Simulation summary

Q: What does harmonic transition-state theory on RPBE//rev-vdW-DF2 give for the reaction Ta((CH3)3CN)(N(CH3)2)2N* + H* → Ta((CH3)3CN)(N(CH3)2)N* + HN(CH3)2* on N-terminated ε-TaN(10-11)?
A: The log10 of the site-normalized forward rate constant in s⁻¹ at unit coverages, 200 °C is -11.9, the log10 of the site-normalized forward rate constant in s⁻¹ at unit coverages, 300 °C is -7.7, the log10 of the site-normalized forward rate constant in s⁻¹ at unit coverages, 400 °C is -4.8 and the log10 of the backward rate constant in site⁻¹ s⁻¹ at 300 °C and unit coverages is -6.1.

Q: What does HSE06 ΔSCF on r²SCAN+rVV10 geometries give for a Mo atom (bonded to 6 F, and to O of the surface) of intact adsorbed MoF6 on (111)-oriented bixbyite In2O3 with a bare surface (coverage 0.56 per nm²) (remark: not checked against measurements; partly dissociated, with a bond stretched by over 18%; at best metastable, as a reacted form is lower; a bond of the surface opens; less sure, as electrons probably drifted into a level that the hole pulls down; less sure for a transition metal in a compound)?
A: The Mo 3d5/2 chemical shift referenced to the molybdenum atom bonded to 6 F in the free MoF6 molecule is -4.61 eV.

Q: What does optB88-vdW//rev-vdW-DF2 give for HCl* → Cl* + H* on tetragonal WSi2(112), Si termination, Cl precoverage 8.0 nm⁻² (1.24 nm² cell) (remark: the same calculation in rev-vdW-DF2 missed its lab check on clean surfaces' barriers; the layer has a lower arrangement that the search missed; the surface itself rearranges; counts from the reactant's rearranged layer; may include a further rebuilding of the surface)?
A: The apparent activation energy relative to the gas-phase reactant is 0.33 eV and the TS energy shift, covered minus clean surface, gas-referenced is 0.38 eV.

Q: What does r²SCAN+rVV10//rev-vdW-DF2 give for the reaction AlH(Me-amd)* → Al(Me-amd)* + H* on Cu(111) (Me-amd: N,N'-dimethylacetamidinate) (remark: the same calculation in rev-vdW-DF2 missed its lab check)?
A: The forward barrier Ea,fwd, referenced to the adsorbed reactant is 0.11 eV.

Task: estimate the HSE06 on r²SCAN+rVV10 geometries result for a heterobilayer of monolayer H-WTe2 over a polar monolayer of CuInP2S6 (√3×√3 on 1×1 cells, rotated by 30°, the polar layer strained to fit, as the polar layer's dipole switches from away from H-WTe2 to toward it) (remark: not checked against measurements).
Answer: change in the valence band offset (H-WTe2's edge minus the polar layer's) -0.588 eV, change in the conduction band offset (H-WTe2's edge minus the polar layer's) -0.652 eV and change in the mean electrostatic potential at H-WTe2's atoms relative to the polar layer's 0.600 V

Task: estimate the r²SCAN on r²SCAN+rVV10 geometries result for intact adsorbed AlMe2Cl on (0001) surface of β-Si3N4 with 6.0 F/nm² and 6.0 NH/nm² (coverage 0.67 per nm²).
Answer: adsorbate-induced vacuum level shift relative to the adsorbate-free surface 0.29 eV

Task: estimate the r²SCAN+rVV10 with HSE06 band edges result for the Ar(i) defect in 2H-MoSe2 (with the pure elements as reservoirs) (remark: a lower state may be missing; not converged with the cell's size; not checked against measurements).
Answer: defect formation energy at mid-gap 3.53 eV and lowest-formation-energy charge state at midgap 0.00 e

Task: estimate the r²SCAN-D4//ωB97X-D3(BJ) result for the gas-phase protolysis SiH2Cl2 + PH3 → PH2SiH2Cl + HCl.
Answer: enthalpy of reaction at 298 K 71.5 kJ mol⁻¹

Task: estimate the DD-PBE0 on HSE06 geometries result for the Rh(Hf) defect in monoclinic HfO2 [No. 14] (charge 0, spin 1/2, about C1 symmetry, nucleus: O with 1 Rh at 2.09 Å and 3 Hf at 2.17 to 2.27 Å, 2.09 Å from the atom with the most spin).
Answer: ¹⁷O isotropic hyperfine coupling constant -13.4 MHz, uniaxial hyperfine constant b of the oxygen-17 nucleus (A∥ = a + 2b) -8.60 MHz, ¹⁷O quadrupole coupling constant -4.09 MHz and Voronoi spin population of the atom 0.048 electrons

Task: estimate the DLPNO-CCSD(T)/CBS//B3LYP-D4 plus ωB97M-V/SMD solvation result for the aqueous cleavage of the Si-H bond of SiH(NH2)2-H (a cluster model of hydrogen-rich nitride or polysilazane) by HF (3 further explicit waters, etchant at 1 mol/L, associative path) (remark: this method missed its lab check; probably overstates the barrier, as another protonated group would leave first).
Answer: activation free energy at 25 °C (largest rise from the reactants or any earlier minimum) 90.0 kJ mol⁻¹ and log10 k (Eyring, per bond, k in s⁻¹, 25 °C, 1 M etchant) -3.0

Task: estimate the ωB97X-D3(BJ) result for gaseous RuH(SiHCl2)(acac)2(CO) (acac: acetylacetonate).
Answer: electric dipole moment 5.07 D

Task: estimate the rev-vdW-DF2 result for H* on I-precovered, Ni/Si-terminated NiSi(111) (5.2 I/nm²) (1.16 nm² cell).
Answer: shortest H–Si bond length between adsorbate and surface 1.50 Å

Q: What does rev-vdW-DF2 give for the band of the rock of AsH2 bonded to Si (one mode per cell) at the reacting site after the step AsH3(g) → AsH2* + H* (at an adatom and the nearest rest atom (bare Si and bare Si)) on clean Si(111) surface in its 2×2 reconstruction with adatoms (1.5 nm² cell) (remark: the product may have lower forms)?
A: The harm. freq. is 577 cm-1.

Q: What does r²SCAN+rVV10//rev-vdW-DF2 give for the reaction CH3OH* → CH2OH* + H* on Ru(0001) precovered with 1.9 (MeCp) per nm² (1.59 nm² cell) (remark: the same calculation in rev-vdW-DF2 missed its lab check on clean surfaces' barriers)?
A: The forward barrier Ea,fwd, referenced to the adsorbed reactant is 0.62 eV and the Ea,rev (from separately adsorbed products) is 1.08 eV.

Task: estimate the HSE06 on r²SCAN geometries result for an H atom (neighbours Ga at 1.56 Å (which has 3 O); nearest O at 2.43 and 2.48 Å) at an O vacancy holding one H (charge +1; as H on metal; the missing O was bonded to 3 Ga; nearest metals Ga at 1.7 Å, Ga at 2.3 Å, Ga at 2.5 Å, Ga at 2.9 Å and Ga at 3.3 Å) in amorphous GaZnO_x (Ga/Zn = 5/1) (remark: such values missed their lab check, which had only other elements; a learned potential made the glass).
Answer: electric quadrupole coupling constant C_Q of the ²H nucleus 0.076 MHz and asymmetry ηQ of the quadrupole coupling tensor 0.18

Task: estimate the LDA result for tetragonal (P42/nmc) HfO2 with Al on 3.12% of the cation sites and P on 3.12% of the cation sites (stress-free, one quasi-random Hf30AlPO64 cell) (remark: not checked against measurements; the tetragonal cell is distorted, and is tetragonal only on average).
Answer: smallest pseudocubic lattice constant 4.999 Å, intermediate-length cell edge in the pseudocubic setting 5.000 Å and largest pseudocubic lattice parameter 5.113 Å

Q: What does PBE0-D3(BJ)/SMD//B3LYP-D4 give for the aqueous cleavage of the Si-N bond of SiF3-NHSi(NH2)3 (a cluster model of silicon nitride) by acid hydrolysis with H3O⁺ (3 further explicit waters, etchant at 1 mol/L, associative path) (remark: this method missed its lab check; in ωB97M-V/SMD it lies below a neighboring minimum, so is no barrier from that side)?
A: The Gibbs energy ΔG of transition state 2 (transfer of hydrogen) relative to the infinitely separated reactants at 25 °C is -30.9 kJ mol⁻¹.

Q: What does PBEsol give for diffusion of the Cu vacancy along the coincidence interface of Al-terminated θ-CuAl2(001) with Ta-terminated WC-type TaN(0001) (matched at 3:15 surface cells, rotated by 15°, TaN strained by 0.1% and -3.7%) (remark: the same calculation in r2SCAN missed its lab check; an idealized interface)?
A: The diffusion barrier along [010] is 1.05 eV, the diffusion barrier along [-100] is 1.05 eV, the minimum migration barrier over directions, relative to the bulk value is 0.27 eV and the migration barrier in the easiest direction minus the bulk's, plus the segregation energy is -0.34 eV.

Task: estimate the r²SCAN result for Hf0.25Zr0.75O2 (Pca2₁) doped with Ge at 3.12% of the cation sublattice (stress-free, one quasi-random Zr24Hf7GeO64 cell, uniform polarization reversal through the tetragonal structure) (remark: the same calculation in r2SCAN+rVV10 missed its lab check; real films switch at far lower fields).
Answer: intrinsic coercive field from the maximum slope of the switching path, forward 8.9 MV/cm and intrinsic coercive field from the maximum slope of the switching path, backward 8.1 MV/cm

Q: What does r²SCAN give for the Sn(As) defect in ZB GaAs (net spin 1 μB at charge 0 and 0 μB at charge -1) (remark: depends on the cell's size; such barriers missed their lab check, and real ones can be far lower)?
A: The electron capture barrier from Marcus theory (initial charge state 0) is 2.02 eV and the activation barrier for capture of a hole at charge -1, Marcus model is 0.02 eV.

Q: What does ωB97M-V/SMD//B3LYP-D4 give for the aqueous cleavage of the Si-N bond of Si(NH2)2(OH)-NHSiH3 (a cluster model of silicon nitride) by HF2⁻ (1 further explicit water, etchant at 1 mol/L, associative path) (remark: this method missed its lab check; with so few waters the separated reactants lie too high, so the etchant seems too reactive)?
A: The electronic energy ΔE of the prereaction complex referenced to the free reactants is -40.7 kJ mol⁻¹, the relative electronic energy of TS1 (Si–F bond forming, separated reactants = 0) is -18.7 kJ mol⁻¹, the electronic energy of INT1 (adduct) relative to the isolated reactants is -100.1 kJ mol⁻¹, the relative electronic energy of TS2 (H transfer, separated reactants as zero) is -4.1 kJ mol⁻¹, the relative electronic energy of the second intermediate (adduct, separated reactants set to zero) is -14.8 kJ mol⁻¹ and the electronic energy of TS3 (H transfer) relative to the separated reactants is -10.1 kJ mol⁻¹.

Q: What does TASK on r²SCAN geometries give for GaAlAs2 (P-4m2) with O on 1.56% of the As sites (3.4×10²⁰ cm⁻³) (ordered alloy, periodic array of neutral dopants, at the undoped r2SCAN lattice, site symmetry mm2, no spin-orbit coupling) (remark: not checked against measurements; another form is close in energy, and other methods may prefer it)?
A: The shift of the lowest majority-spin component of the split CBM relative to the undoped CBM is -0.397 eV, the spectral weight carried by the lowest component of the split majority-spin conduction band edge is 8 %, the doping-induced shift of the second-lowest majority-spin CBM sublevel is 0.082 eV and the share of spectral weight in the second-lowest sublevel of the split CBM, majority spin is 77 %.

Q: What does RPBE//r²SCAN+rVV10 give for the reaction O-H* + VO(OiPr)3 → O-V(OH)(OiPr)3* (addition across a double bond) on α-cristobalite SiO2(101) with 4.9 single Si-OH groups per nm² (1.63 nm² cell) (remark: not checked against measurements)?
A: The activation barrier relative to the adsorbed state is 1.21 eV, the TS energy vs. separated reactants is 1.32 eV, the reverse reaction barrier is 0.28 eV and the overall activation energy, largest rise from any state to a later one is 1.32 eV.

Q: What does TASK give for N on O's site with added H near the interface of amorphous Al2O3 on amorphous InGaZnO4 (6.6 Å into the amorphous InGaZnO4 from interface 2) (remark: one site in one model; a metastable level in HSE06; includes a wider rearrangement of the stack; its depth differs with its charge; the same calculation in HSE06 missed its lab check)?
A: The trap energy ET − EV for the +2/+1 transition, with respect to the a-InGaZnO4 valence band is 1.39 eV.

Q: What does HSE06-D3(BJ) on r²SCAN+rVV10 geometries give for a parallel bilayer of CdI2-type ZnI2 in AbC BcA stacking (sites lettered from the bottom, anions in capitals) (remark: not checked against measurements; sensitive to the layer spacing, which this method didn't relax)?
A: The ΔE_stack vs. AbC AbC is 4.71 meV per unit cell.

Task: estimate the r²SCAN-D4/SMD//B3LYP-D4 result for the Ge-Ge bond oxidation of GeH(OH)2-GeH3 (germanium cluster model) by H2O2 with F⁻ in aqueous solution (3 further explicit waters, etchant at 1 mol/L, its parts already together, multistep oxidation) (remark: this method missed its lab check; the change with temperature is unreliable; ωB97M-V's barriers for Ge and SiGe are far above those from measured etch rates).
Answer: log₁₀(k_TST/s⁻¹) per bond (80 °C, [preassociated etchant] = 1 M) 0.2

Q: What does HSE06 give for Re on Al's site in Al2SbAs [P-4m2] (an ordered alloy)?
A: The zero-phonon line (ZPL) for electron capture at q = +1 is 0.91 eV, the relaxation energy E_rel (electron capture, initial charge +1) is 0.09 eV, the emission maximum assuming radiative electron capture by a center of charge +1 is 0.83 eV and the full width at half maximum of the emission band at 300 K for electron capture at charge +1 is 0.16 eV.

Q: What does HSE06 give for Sr on Ga's site in β-Ga2O3 [C2/m] (charge +2, spin 3/2, on the Ga site with 6 O at a mean 2.00 Å, about Cs symmetry, nucleus: O with 2 Ga at 1.87 Å and 1 Sr at 2.34 Å, 3.82 Å from the atom with the most spin) (remark: a lower, rearranged state exists; a state with opposed spins is lower; the ground state is unsure)?
A: The principal component of A(¹⁷O) with the smallest absolute value is -2.95 MHz, the principal component of A(¹⁷O) with the second-largest magnitude is -3.29 MHz, the ¹⁷O HFC principal value Aii (greatest in magnitude) is -87.8 MHz and the core spin-polarisation contribution to A_iso(¹⁷O) is 23.9 MHz.

Task: estimate the binary-encounter-Bethe (BEB) theory on G0W0 levels//ωB97X-D3(BJ) result for gaseous SiH2ClBr (name: bromochlorosilane) (remark: this method missed its lab check).
Answer: maximum total electron ionization cross section σ_max 11.4 Å²

Q: What does LAK on r²SCAN geometries give for an In atom (bonded to 5 O at 2.04 to 2.33 Å) in amorphous InZnO_x (In/Zn = 1/1) (defect-free, quenched sample 7) (remark: such values missed their lab check, which had only other elements; a learned potential made the glass)?
A: The ¹¹⁵In quadrupolar coupling constant C_Q is 236 MHz.

Q: What does RPBE//rev-vdW-DF2 give for CH3CH(CH3)NCH2 surface species on a NiAl(100) slab with aluminum termination (remark: the same calculation in rev-vdW-DF2 missed its lab check on binding energies)?
A: The harmonic Gibbs free energy of adsorption at 10 Pa and 200 °C is -0.27 eV, the harmonic Gibbs free energy of adsorption at 10 Pa and 300 °C is 0.01 eV and the harmonic Gibbs free energy of adsorption at 10 Pa and 400 °C is 0.29 eV.

Q: What does HSE06-D3(BJ)//r²SCAN+rVV10 with a CCSD(T) cluster correction give for the etch step (*C)3Si• + ClF3(g) → (*C)3SiF + ClF2(g) (the dangling bond taking F from ClF3) on H-covered 4H-SiC(0001) with one adatom bound to each topmost Si (0.98 nm² cell) (remark: not checked against measurements; a state is metallic, and so sensitive to the k-mesh; its electronic state is in doubt; on the hexagonally stacked one of this polytype's two terraces)?
A: The reaction energy from separated reactants to adsorbed products is -4.83 eV.